Calculated properties

According to r2SCAN, the (011) surface of RhSi (P21/c) has a surface energy γ of 1.68 J/m^2.

According to r2SCAN+D4, the (001) surface of HfTaSe (P4/nmm) has a surface energy γ of 0.19 J/m^2.

According to r2SCAN, the Nd2PdO4(311) surface (Cmce, orthorhombic) (remark: may be polar) has a surface energy γ of 1.32 J/m^2.

According to r2SCAN+rVV10, the Ba2RhGa(0001) surface (R3m, rhombohedral) has a surface energy γ of 0.29 J/m^2.

According to r2SCAN, the (131) surface of Li3Zn2SbO6 (C2/m) has a surface energy γ of 0.93 J/m^2.

According to r2SCAN, the CuBSeS(221) surface (Cc, monoclinic) has a surface energy γ of 0.41 J/m^2.

At the r2SCAN+rVV10 level, the YMgGa(11-21) surface (P-62m, hexagonal) shows a surface energy γ of 1.34 J/m^2.

At the r2SCAN+rVV10 level, the SrHgSiSe4(010) surface (Ama2, orthorhombic) shows a surface energy γ of 0.54 J/m^2.

According to r2SCAN, the VCrIr2(221) surface (P4/mmm, tetragonal) has a surface energy γ of 2.74 J/m^2.

According to r2SCAN, the Cs12Hg11SnSb12Se36(11-1) surface (Cm, monoclinic) has a surface energy γ of 0.13 J/m^2.

According to r2SCAN+U+rVV10, the Hf4VO8(10-1) surface (C2/m, monoclinic) has a surface energy γ of 0.62 J/m^2.

According to r2SCAN+rVV10, the Pt17MoO36(0001) surface (P-3m1, trigonal) has a surface energy γ of 0.26 J/m^2.